formula; system; functional; remark; result
a free-standing (001) film of 6 cation layers cut from polar orthorhombic (Pca21) Hf0.5Zr0.5O2; polar axis c, Hf and Zr in alternate planes, 1×2 cell, with 2 × (OH⁻ added on the positive face and H⁺ added on the negative face), doped with 1 Be for Hf and 1 O vacancy per 53 Å² cell, dopants in the outermost cation layer at the polarization's positive face; r2SCAN+rVV10; "not checked against measurements; includes a lasting rearrangement of the host; sensitive to the arrangement of H"; doping-induced shift of the vacuum level at the positive polar face relative to that at the negative polar face 0.17 eV
M-phase (P21/c) ZrO₂ (1̄11) film with 6 layers of metal ions and vacuum on both sides; with 2 H2O taken up on each face, doped with 1 La for Zr and 1 interstitial H per 44 Å² cell, dopants in the outermost cation layer; r2SCAN on r2SCAN+rVV10 geometries; "not checked against measurements; sensitive to the arrangement of H"; change in vacuum-level discontinuity on dopant incorporation (surface near the dopants minus remote surface) -0.68 eV
isolated slab with 6 metal-atom layers built from bulk P42/nmc Hf₀.₅Zr₀.₅O₂ in the (101) orientation; indexed on a 3.6 × 3.6 × 5.2 Å cell, Hf and Zr in alternate planes, 1×2 cell, bare, doped with 2 Y for Hf and 1 O vacancy per 90 Å² cell, dopants in the middle layers; r2SCAN+rVV10; "not checked against measurements; its sign can depend on which middle layer the dopants took"; vacuum-level offset relative to its undoped value (high-E_vac face minus low-E_vac face, labelled prior to doping) 0.06 eV